crystal; method; remark; E(0/-1) - E_VBM [eV]; E_CBM - E(0/-1) [eV]; (0/-1) charge transition level relative to the vacuum level [eV]
Y adatom on a freestanding 1T-phase SnS2 monolayer; rev-vdW-DF2; "depends on the cell's size; such values missed their lab check"; 2.34; -0.86; -4.60